DFT results

[PBEsol ΔSCF on r2SCAN+rVV10 geometries] (0001) face of beta-Si₃N₄ bearing 6.0 NH₂ and 6.0 NH species per square nanometre, C atom (bonded to 2 H, C and Al; one of 3 alike) of intact adsorbed AlEt3, θ = 0.67 nm⁻² (remark: not checked against measurements): ΔE_B(C 1s) with C bonded to 2 H, C and Al in gas-phase AlEt3 as zero = -2.38 eV
[LDA] tetragonal (P42/nmc) Hf₀.₅Zr₀.₅O₂ doped with 12.5 at.% Sn (cation basis), zero external stress, random alloy modelled by one Hf₁₄Zr₁₄Sn₄O₆₄ SQS (remark: not checked against measurements): computed band-gap energy (counting any defect levels) = 3.79 eV
[r2SCAN+rVV10] lone Mn atom on a free-standing graphene sheet with a 555777-type double vacancy, relaxed adsorption geometry (remark: this method missed its lab check): absolute out-of-plane displacement from the sheet mid-plane = 2.09 Å
[r2SCAN+rVV10] free-standing (0001) film of 4 cation layers cut from hexagonal (P-3m1) La2O3, indexing cell: 3.9 × 3.9 × 6.1 Å, adsorbates: none (remark: this method missed its lab check): relative change in interlayer spacing from the bulk value for cation layers 1 and 2 (layer 1 at the surface, mean of the two faces) = 0.2 %, relative change in interlayer spacing from the bulk value for cation layers 2 and 3 (layer 1 at the surface, mean of the two faces) = 0.1 %
[ωB97M-V/SMD//B3LYP-D4 with no outer waters] [Co(NH₃)(OH)(H₂O)₄]²⁺ in aqueous solution, singlet with an octahedral ligand arrangement: highest occupied orbital eigenvalue ε_H = -10.643 eV, lowest virtual orbital energy ε_L (possibly a diffuse state) = -0.431 eV, Gibbs energy of solvation in a continuum solvent = -970.3 kJ mol⁻¹, molecular dipole moment referenced to the center of mass = 6.80 D
[rev-vdW-DF2//r2SCAN+rVV10] bare bixbyite In₂O₃(111) surface, reaction InCl3(CH3CN)* + CH3CN(g) → InCl3(CH3CN)2* at a top In atom (originally bonded to 5 O), periodic surface cell, 1.78 nm² in area (remark: not checked against measurements; a state may be metastable): reaction energy of the ligand's uptake = -0.83 eV
[RPBE//rev-vdW-DF2] fragmentation of surface-bound SiCl₂OCH(CH₂N(CH₃)₂)(CH₃) into SiCl₂ and 1-dimethylamino-2-propanolate (dmap) adsorbates on δ-Ni₂Si(100) with nickel termination (lattice constants b < a < c), dmap: 1-dimethylamino-2-propoxide (remark: the barrier may be too low, as DFT didn't follow the whole path): forward activation barrier from the adsorbed reactant = 1.25 eV
[r2SCAN+rVV10] one Ta atom on suspended single-layer 1H-MoSe₂ with one O substituting for Se on the upper side, at the energy maximum along the penetration reaction coordinate: height relative to the layer mid-plane (negative below) = -1.63 Å, Bader charge of Ta = 1.39 e, local magnetic moment on the Ta atom from Hirshfeld partitioning = 0.15 μ_B, total magnetisation = 1 μ_B, shortest Ta-Se distance = 2.32 Å, shortest Ta-Mo distance = 2.71 Å